Calculated properties

According to r²SCAN+SOC, a P atom occupying a Sb lattice site (site 3 of 3) in InGa₄As₂Sb₃ (No. 160) (1 of 9 replaced) (remark: doubtful: it includes the strain energy of another functional's geometry) has a substitution energy of -0.3 eV.
At the DFT-HSE06 level, a neutral Cr-on-Ta antisite defect (site 1 of 2) in Ti₂CrTa₃C₆ (No. 12) (simulation box of 24 atoms) shows a density of states within about 0.4 eV of the Fermi level of 0.151 states/eV per atom, a spin polarisation near the Fermi level of -17.74 %, a net spin moment of the cell of 7.449 μB and a largest spin moment on one atom of 2.423 μB.
At the DFT-PBEsol level, a Sb atom occupying a Cr lattice site in CrMnPd₆ (No. 123) (1 of 4 replaced) shows a density of states within about 0.4 eV of the Fermi level of 1.055 states/eV per atom, a spin polarisation near the Fermi level of 34.19 %, a net spin moment of the cell of 24.95 μB and a largest spin moment on one atom of 3.910 μB.
At the HSE06+D3 level, an isolated sheet of ZrS₂Br₂ (No. 12) (3-layer-thick film) shows an ionization potential of 6.8 eV.
According to DFT-PBEsol, ordered SrAs₁.₅P₁.₅ (No. 8) has a formation energy of -0.6 eV per atom.
At the MS0 level, an Au atom occupying a Nb lattice site in D022 NbAl₃ (1 of 9 replaced) shows a density of states within about 0.4 eV of the Fermi level of 0.199 states/eV per atom.
According to DFT (LDA), La₂YSc (No. 8) has a density of states within about 0.4 eV of the Fermi level of 1.388 states/eV per atom.
At the WC level, the (001) facet of Y₂Te₃ (No. 70) (19.3-Å-thick slab) shows an ionization potential of 4.9 eV.
According to DFT-r2SCAN, a Cd atom occupying an In lattice site (4-fold site) in MgZnIn₄O₈ (No. 160) (doped with 12.5% cadmium) has a lattice constant a of 6.360 Å, a lattice constant c of 15.24 Å, a mean distance from the doped site to its 4 nearest neighbours of 2.156 Å and a change in volume per atom of 0.871 %.
At the BEEF-vdW level, the (110) facet of LiZrPtGa (No. 216) (6.7-Å-thick slab) shows a work function of 3.4 eV.
At the DFT-r2SCAN level, Sc10Sb3As3 (P-62m) shows a lattice constant a of 8.198 Å and a lattice constant c of 5.814 Å.
At the DFT-HSE06 level, a neutral Ga vacancy (site 2 of 2) in InGa2B2Sb5 (Cm) (30-atom cell, from the pure elements) (remark: doubtful: it includes the strain energy of another functional's geometry) shows a formation energy of 1.7 eV.
According to DFT-HSE06, a N atom occupying an As lattice site in chalcopyrite CdSiAs₂ (1 of 16 replaced) has a calculated widest gap near the Fermi level of 1.090 eV and a calculated gap between filled and empty levels of 1.090 eV. Experiment gives undoped CdSiAs2 (chalcopyrite, I-42d) a band gap of 1.55 eV.
According to DFT-PBEsol, the (001) facet of RhNbO₄ (No. 13) (5.1-Å-thick slab) (remark: doubtful: this method may have relaxed the cell to another structure than the given one) has an electron affinity of 5.1 eV.
According to r²SCAN+SOC, a neutral Ir-on-La antisite defect in LaIrCoP₂ (No. 119) (simulation box of 25 atoms) has a density of states within about 0.4 eV of the Fermi level of 0.539 states/eV per atom.
According to DFT-HSE06, Ga substituting for Sc (site 2 of 2) in Sc6As5Te (C2/m) (1 in 18) has a density of states within about 0.4 eV of the Fermi level of 0.188 states/eV per atom.